DFT results

compound; system; method; remark; result
GaN (P63mc) with Sn on 6.25% of the N sites (2.7×10²¹ cm⁻³); periodic array of neutral dopants, at the undoped r2SCAN lattice, no spin-orbit coupling; LAK on r2SCAN geometries; not checked against measurements; "valence-band shift ΔEv relative to the undoped crystal, aligned at the host cores -0.135 eV; Bloch spectral weight of the VB edge 63 %; VBM weight on Sn 0.4 %; spin splitting at the top of the valence band (E_minority − E_majority) 0.007 eV; CBM shift upon doping, with host-core alignment -0.103 eV; spectral weight retained by the conduction band edge 74 %"
Zn2SnO4 (P4122) doped with 3.1×10^21 cm^-3 F on O sites (6.25% substitution); periodic array of neutral dopants, site beside 3 Zn and 1 Sn, at the undoped r2SCAN lattice, site symmetry 1, no spin-orbit coupling; HSE06 on r2SCAN geometries; "not checked against measurements; another form is close in energy, and other methods may prefer it"; "valence-band shift ΔEv relative to the undoped crystal, aligned at the host cores -0.035 eV; Bloch spectral weight of the VB edge 82 %; VBM weight on F 0.0 %; CBM shift upon doping, with host-core alignment -0.492 eV; spectral weight retained by the conduction band edge 98 %; fluorine character of the conduction band edge 1.7 %"
InAlP2 (P-4m2) with 1.56% C substitution for P (3.4×10²⁰ cm⁻³); ordered alloy, periodic array of neutral dopants, at the undoped r2SCAN lattice, no spin-orbit coupling; r²SCAN; not checked against measurements; "valence-band shift ΔEv relative to the undoped crystal, aligned at the host cores 0.032 eV; Bloch spectral weight of the VB edge 99 %; VBM weight on C 1.6 %; CBM shift upon doping, with host-core alignment 0.023 eV; spectral weight retained by the conduction band edge 99 %; carbon character of the conduction band edge 0.8 %"
Si-doped BP (F-43m, 6.25% of B sites substituted, 2.7×10²¹ cm⁻³); periodic array of neutral dopants, at the undoped r2SCAN lattice, no spin-orbit coupling; TASK on r2SCAN geometries; not checked against measurements; "valence-band shift ΔEv relative to the undoped crystal, aligned at the host cores -0.087 eV; Bloch spectral weight of the VB edge 99 %; VBM weight on Si 2.5 %; CBM shift upon doping, with host-core alignment -0.216 eV; spectral weight retained by the conduction band edge 99 %; silicon character of the conduction band edge 5.5 %"
Ge (Fd-3m) doped with 0.781 at.% substitutional Ti (3.4×10²⁰ cm⁻³); periodic array of neutral dopants, at the undoped r2SCAN lattice, no spin-orbit coupling, conduction band edge taken at L; r²SCAN; not checked against measurements; "valence-band shift ΔEv relative to the undoped crystal, aligned at the host cores -0.075 eV; Bloch spectral weight of the VB edge 92 %; VBM weight on Ti 4.3 %; CBM shift upon doping, with host-core alignment 0.035 eV; spectral weight retained by the conduction band edge 93 %; titanium character of the conduction band edge 0.2 %"
SnO2 (P42/mnm) heavily doped with V to 1.1×10²¹ cm⁻³ (4.17% substitution of Sn); periodic array of neutral dopants, at the undoped r2SCAN lattice, no spin-orbit coupling; r²SCAN; not checked against measurements; "valence-band shift ΔEv relative to the undoped crystal, aligned at the host cores 0.041 eV; Bloch spectral weight of the VB edge 98 %; VBM weight on V 0.0 %; spin splitting at the top of the valence band (E_minority − E_majority) -0.013 eV; CBM shift upon doping, with host-core alignment 0.128 eV; spectral weight retained by the conduction band edge 96 %"
Tl-doped GaP (F-43m, 7.7×10²⁰ cm⁻³, 3.12% of Ga sites substituted); periodic array of neutral dopants, at the undoped r2SCAN lattice, no spin-orbit coupling; LAK on r2SCAN geometries; not checked against measurements; "valence-band shift ΔEv relative to the undoped crystal, aligned at the host cores 0.040 eV; Bloch spectral weight of the VB edge 97 %; VBM weight on Tl 1.8 %; CBM shift upon doping, with host-core alignment -0.004 eV; spectral weight retained by the conduction band edge 96 %; thallium character of the conduction band edge 4.4 %"
heavily sulfur-doped AlN (P63mc, 6.25% of the nitrogen replaced, 3.0×10²¹ dopant atoms/cm³); periodic array of neutral dopants, at the undoped r2SCAN lattice, no spin-orbit coupling; r²SCAN; not checked against measurements; "valence-band shift ΔEv relative to the undoped crystal, aligned at the host cores -0.058 eV; Bloch spectral weight of the VB edge 96 %; VBM weight on S 6.5 %; spin splitting at the top of the valence band (E_minority − E_majority) 0.028 eV"
Te-doped AlAs (F-43m, 6.25% of As sites substituted, 1.4×10²¹ cm⁻³); periodic array of neutral dopants, at the undoped r2SCAN lattice, no spin-orbit coupling; LAK on r2SCAN geometries; not checked against measurements; "valence-band shift ΔEv relative to the undoped crystal, aligned at the host cores -0.092 eV; Bloch spectral weight of the VB edge 100 %; VBM weight on Te 5.9 %; CBM shift upon doping, with host-core alignment -0.086 eV; spectral weight retained by the conduction band edge 99 %; tellurium character of the conduction band edge 4.6 %"
Si-doped BP (F-43m, 6.7×10²⁰ cm⁻³, 1.56% of P sites substituted); periodic array of neutral dopants, at the undoped r2SCAN lattice, no spin-orbit coupling; r²SCAN; not checked against measurements; "valence-band shift ΔEv relative to the undoped crystal, aligned at the host cores 0.107 eV; Bloch spectral weight of the VB edge 94 %; VBM weight on Si 2.6 %; CBM shift upon doping, with host-core alignment 0.037 eV; spectral weight retained by the conduction band edge 99 %; silicon character of the conduction band edge 0.4 %"
InGaZnO4 (R3m) containing 1.4×10²¹ cm⁻³ of Y_In defects (11.1% of In sites); crystal with Ga and Zn in separate layers, periodic array of neutral dopants, at the undoped r2SCAN lattice, no spin-orbit coupling; LAK on r2SCAN geometries; not checked against measurements; "valence-band shift ΔEv relative to the undoped crystal, aligned at the host cores -0.008 eV; Bloch spectral weight of the VB edge 99 %; VBM weight on Y 0.1 %; CBM shift upon doping, with host-core alignment 0.139 eV; spectral weight retained by the conduction band edge 95 %; yttrium character of the conduction band edge 0.9 %"
4H-SiC (P63mc) doped with 7.6×10²⁰ cm⁻³ S (1.56% of the Si sublattice); periodic array of neutral dopants, site beside 4 C (hexagonal), at the undoped r2SCAN lattice, site symmetry m, no spin-orbit coupling; LAK on r2SCAN geometries; "not checked against measurements; another form is close in energy, and other methods may prefer it"; "valence-band shift ΔEv relative to the undoped crystal, aligned at the host cores 0.043 eV; Bloch spectral weight of the VB edge 86 %; VBM weight on S 3.9 %; CBM shift upon doping, with host-core alignment 0.001 eV; spectral weight retained by the conduction band edge 69 %; sulfur character of the conduction band edge 2.2 %"
anatase TiO2 (I41/amd) containing 9.1×10²⁰ cm⁻³ substitutional Ta on Ti sites (3.12% site fraction); periodic array of neutral dopants, at the undoped r2SCAN lattice, no spin-orbit coupling; LAK on r2SCAN geometries; not checked against measurements; "valence-band shift ΔEv relative to the undoped crystal, aligned at the host cores -0.052 eV; Bloch spectral weight of the VB edge 99 %; VBM weight on Ta 0.1 %; CBM shift upon doping, with host-core alignment 0.016 eV; spectral weight retained by the conduction band edge 99 %; tantalum character of the conduction band edge 1.3 %"
Si-doped BAs (F-43m, 6.25% of As sites substituted, 2.3×10²¹ cm⁻³); periodic array of neutral dopants, at the undoped r2SCAN lattice, no spin-orbit coupling; TASK on r2SCAN geometries; not checked against measurements; "valence-band shift ΔEv relative to the undoped crystal, aligned at the host cores 0.204 eV; Bloch spectral weight of the VB edge 98 %; VBM weight on Si 4.3 %; CBM shift upon doping, with host-core alignment 0.117 eV; spectral weight retained by the conduction band edge 99 %; silicon character of the conduction band edge 2.3 %"
2H-WSe2 (P63/mmc) with Re on 2% of the W sites (3.2×10²⁰ cm⁻³); bulk layered crystal, periodic array of neutral dopants, at the undoped r2SCAN+rVV10 lattice, site symmetry mm2, no spin-orbit coupling; TASK on r2SCAN+rVV10 geometries; "not checked against measurements; another form is close in energy, and other methods may prefer it"; "valence-band shift ΔEv relative to the undoped crystal, aligned at the host cores -0.014 eV; Bloch spectral weight of the VB edge 99 %; VBM weight on Re 1.6 %; spin splitting at the top of the valence band (E_minority − E_majority) 0.018 eV; CBM shift upon doping, with host-core alignment -0.011 eV; spectral weight retained by the conduction band edge 73 %"
β-Ga2O3 (C2/m) with S on 1.11% of the O sites (6.3×10²⁰ cm⁻³); periodic array of neutral dopants, site beside 3 Ga (1 of them tetrahedral), at the undoped r2SCAN lattice, no spin-orbit coupling; TASK on r2SCAN geometries; not checked against measurements; "valence-band shift ΔEv relative to the undoped crystal, aligned at the host cores -0.043 eV; Bloch spectral weight of the VB edge 82 %; VBM weight on S 5.1 %; CBM shift upon doping, with host-core alignment 0.054 eV; spectral weight retained by the conduction band edge 99 %; sulfur character of the conduction band edge 0.6 %"